Computed values

compound & space group & functional & result \\
\hline
Cs$_{2}$Hg$_{2}$TeS$_{2}$ & Amm2, No. 38 & HSE06 & theoretical band-gap energy 2.79 eV \\
Li15PdTe8 & P42/mcm & r²SCAN & magnetization M 0.00 μ_B/atom \\
Pd$_{2}$CoSi (010) surface & Pnma, No. 62 & r²SCAN & work function 4.29 eV \\
orthorhombic zinc silicon nitride & Pna2$_{1}$, No. 33 & HSE06 & theoretical band-gap energy 4.86 eV \\